Computed values

Pb2HfZrO6 (I4mm), +2% biaxial strain in the (110) plane
functional: r²SCAN
average volume per atom: 15 Å^3/atom

HgGaAlTe4 (I-4)
functional: PET-OMAD-S (machine-learned potential)
ΔEf: -0.3 eV/atom